When trigonal Mo2S2Se4Ti [P3m1] is calculated with HSE06+SOC, the intrinsic carrier density at room temperature is 3.1e+19 cm⁻³, the intrinsic carrier density at 600 K is 1e+20 cm⁻³ and the intrinsic carrier density at 900 K is 1.9e+20 cm⁻³.